## monoclinic HfO2, defect pair of an O-site vacancy and a Zr dopant on a Hf site (V_O–Zr_Hf), charge +1, spin 1/2, on the O site with 3 Hf at a mean 2.08 Å, about C1 symmetry, nucleus: O with 3 Hf at 2.04 to 2.17 Å, 3.73 Å from the atom with the most spin
PBEsol on HSE06 geometries results
¹⁷O isotropic hyperfine coupling constant: -8.02 MHz
anisotropic part b of the ¹⁷O hyperfine interaction (A∥ = a_iso + 2b): -1.38 MHz
¹⁷O quadrupolar coupling constant CQ: 0.94 MHz
spin density integrated over the atom's Voronoi cell: 0.034 electrons

## m-ZrO2, defect pair of an Y dopant on a Zr site and a Sc dopant on a Zr site (Y_Zr–Sc_Zr), charge -1, spin 1/2, about C1 symmetry, nucleus: O with 2 Zr at 2.00 to 2.12 Å and 1 Y at 2.17 Å, 2.9 Å from the atom with the most spin
r²SCAN on HSE06 geometries results
remark: this charge is never the stable one; in a test radical the isotropic part was over 25% off the all-electron value
¹⁷O isotropic hyperfine coupling constant: -7.49 MHz
anisotropic part b of the ¹⁷O hyperfine interaction (A∥ = a_iso + 2b): -6.37 MHz

## hafnium zirconium oxide (HfZrO4) (Pc, No. 7), defect pair of an O-site vacancy and a La dopant on a Zr site (V_O–La_Zr), polar orthorhombic phase, Hf and Zr in alternate (001) planes, charge 0, spin 1/2, on the O site with 1 Hf and 2 Zr at a mean 2.11 Å, about C1 symmetry, nucleus: O with 2 Zr at 2.05 to 2.28 Å and 2 Hf at 2.13 to 2.25 Å, 5.48 Å from the atom with the most spin
HSE06 results
¹⁷O isotropic hyperfine coupling constant: -9.37 MHz
anisotropic part b of the ¹⁷O hyperfine interaction (A∥ = a_iso + 2b): -1.66 MHz
¹⁷O quadrupolar coupling constant CQ: -1.09 MHz
ηQ: 0.15
spin density integrated over the atom's Voronoi cell: 0.011 electrons
site-projected net spin of s character (PAW sphere): 0.001 electrons

## ZrSiO4 (I41/amd), vacancy of O, charge +1, spin 1/2, about Cs symmetry, nucleus: O with 1 Si at 1.61 Å and 2 Zr at 2.15 to 2.30 Å, 1.61 Å from the atom with the most spin, mean of 2 alike
PBEsol on HSE06 geometries results
remark: this charge is never the stable one
¹⁷O isotropic hyperfine coupling constant: -25.3 MHz
anisotropic part b of the ¹⁷O hyperfine interaction (A∥ = a_iso + 2b): -8.68 MHz
¹⁷O quadrupolar coupling constant CQ: -2.86 MHz
spin density integrated over the atom's Voronoi cell: 0.054 electrons